First-principles data

Formula, Space group, Case, experiment, Method, Remark, Magnetic moment [μB per atom]
LiRu2Mn, "R-3m, no. 166", under an applied pressure of 12 GPa, -, r2SCAN meta-GGA, -, 0.00
Pt6CoCr, "P4mm, no. 99", "(001) in-plane biaxial strain of +2%, no out-of-plane cell relaxation", -, HSEsol, -, 0.00
NiUSb2, "P4/nmm, no. 129", -, -, r2SCAN+SOC, not the ground state, 0.47
CrBiTe2, R-3m, at 4.5 GPa, -, r2SCAN meta-GGA, -, 0.00
TaFePb2O6, "P4/mmm, no. 123", -, -, r2SCAN meta-GGA, not the ground state, 0.48
Sn4NiGdGe2, "R-3m, no. 166", -, -, r2SCAN meta-GGA, -, 0.89
NiMnGe, "P6_3/mmc, no. 194", "spiral order, spins rotating in 90° steps", -, r2SCAN meta-GGA, -, 0.00
Pd5Pt2Cr3, "P4/mmm, no. 123", -, -, PBEsol+SOC, -, 0.17
ZrTa2Fe3, P4/mmm, +1.2% biaxial strain in the (001) plane, -, rev-vdW-DF2+SOC, -, 0.32
half-Heusler ErNiBi, F-43m, -, -, DFT (PBEsol), -, 0.94
pyrochlore V2Lu2O7, "Fd-3m, no. 227", under an applied pressure of 4 GPa, "V2Lu2O7 (pyrochlore, Fd-3m) at ambient pressure: saturation moment per atom = 0.169 μB (4.2 K)", TASK, -, 0.18
anti-ThCr2Si2-type BiGd2O2, -, under biaxial strain of +2% in the (001) plane, -, rev-vdW-DF2+U, -, 2.80
Fe4IrPdGe2, P-4m2, -, -, OFR2, -, 1.21
AlCoMn, "I4mm, no. 107", -, -, WC, -, 0.96
V2La3O7, "I4/mmm, no. 139", -, -, mBEEF, not the ground state, 0.41
CuNi, "Pm-3m, no. 221", -, -, mBEEF, -, 0.17
rutile VO2, "P4_2/mnm, no. 136", "[110], [001] shear strain component = +1.5%", -, PBEsol+U, -, 0.33
Mn2NdBaO6, "P4/mmm, no. 123", -, -, OFR2, doubtful: the cell isn't fully relaxed, 1.00
Ga2ZnCo9, "P4/mmm, no. 123", under biaxial strain of -1.5% in the (001) plane, -, TM, -, 1.08
OsCsBr6, "R-3m, no. 166", under an applied pressure of 4 GPa, -, rSCAN, -, 0.38
CuTbAs2, "P4/nmm, no. 129", -, -, WC, -, 1.50
Al2CuO4 spinel, -, -, -, MVS, -, 0.14
NiPtFe3V, "Pmm2, no. 25", under an applied pressure of 2.5 GPa, -, DFT (PBEsol), doubtful, 1.01
GaNi2Fe4Ge, "P-4m2, no. 115", -, -, r2SCAN meta-GGA, -, 1.36